Simulation summary

| compound | symmetry | theory | remark | result | observed |
|---|---|---|---|---|---|
| NdFeO3 | Pnma | r²SCAN+U | 4f moments left out | largest atom-resolved magnetic moment 3.93 μ_B; saturation magnetization 0.00 T; energy by which FM order is favored over the best competing order -228 meV per magnetic atom | ordered moment 4.57 μB (orthorhombic perovskite, powder, for Fe, neutron diffraction), saturation magnetisation 0.0062 T (orthorhombically distorted perovskite) |
| NdCo2Ge2 | I4/mmm, No. 139 | DFT-r2SCAN | 4f moments left out | largest atom-resolved magnetic moment 1.09 μ_B; saturation magnetization 0.00 T; magnitude of the spin polarization at the Fermi level 0.00 %; energy by which FM order is favored over the best competing order -63 meV per magnetic atom | - |
| FeCo2Os | Cmcm | DFT-PBEsol | - | largest atom-resolved magnetic moment 1.43 μ_B; saturation magnetization 0.00 T; magnitude of the spin polarization at the Fermi level 0.00 %; energy by which FM order is favored over the best competing order -38 meV per magnetic atom | - |
| TaNb4Mn4P4 | I4/m | DFT-r2SCAN | - | largest atom-resolved magnetic moment 2.39 μ_B; saturation magnetization 0.00 T; magnitude of the spin polarization at the Fermi level 0.00 %; energy by which FM order is favored over the best competing order -35 meV per magnetic atom | - |
| NiBO2 | I-42d, No. 122 | r²SCAN+U | - | largest atom-resolved magnetic moment 0.93 μ_B; saturation magnetization 0.37 T; energy by which FM order is favored over the best competing order 3 meV per magnetic atom | - |
| CuSnOF7 | Pc, No. 7 | r²SCAN+rVV10 | - | largest atom-resolved magnetic moment 1.19 μ_B; saturation magnetization 0.00 T; energy by which FM order is favored over the best competing order -42 meV per magnetic atom | - |
| CrTiN | P4/nmm, No. 129 | DFT-r2SCAN | - | largest atom-resolved magnetic moment 1.82 μ_B; saturation magnetization 0.00 T; magnitude of the spin polarization at the Fermi level 0.00 %; energy by which FM order is favored over the best competing order -181 meV per magnetic atom | - |
| NbCrPt5 | Cm, No. 8 | DFT-r2SCAN | - | largest atom-resolved magnetic moment 3.09 μ_B; saturation magnetization 0.00 T; magnitude of the spin polarization at the Fermi level 0.00 %; energy by which FM order is favored over the best competing order -54 meV per magnetic atom | - |